{"formula": "trigonal WTiSi2C4", "sg": "P3m1", "case": "P3m1 order with 40% unlike pairs", "xc": "PET-OMAD-S (machine-learned potential)", "total energy with respect to the P3m1 configuration with 20% unlike-atom pairs [meV/atom]": 51.46}
{"formula": "trigonal CdMg2ZnS4", "sg": "P3m1", "case": "P3m1 order with 40% unlike pairs", "xc": "PBEsol", "total energy with respect to the P3m1 configuration with 20% unlike-atom pairs [meV/atom]": 0.249}
{"formula": "trigonal Ta2TiSi2C5", "sg": "P3m1", "case": "P3m1 order with 10% unlike pairs", "xc": "OFR2", "remark": "doubtful: it includes the strain energy of another functional's geometry", "total energy with respect to the P3m1 configuration with 20% unlike-atom pairs [meV/atom]": -1.223}
{"formula": "trigonal NbMo2SiC4", "sg": "P3m1", "case": "P3m1 order with 10% unlike pairs", "xc": "PET-OMat-S (machine-learned potential)", "total energy with respect to the P3m1 configuration with 20% unlike-atom pairs [meV/atom]": -3.904}
{"formula": "trigonal MgCd2HgTe4", "sg": "P3m1", "case": "P3m1 order with 40% unlike pairs", "xc": "HSE06", "total energy with respect to the P3m1 configuration with 20% unlike-atom pairs [meV/atom]": -0.965}
{"formula": "MgHg4S5", "sg": "P3m1", "case": "P3m1 order with 10% unlike pairs", "xc": "SOGGA11-X", "remark": "doubtful: it includes the strain energy of another functional's geometry", "total energy with respect to the P3m1 configuration with 20% unlike-atom pairs [meV/atom]": -0.092}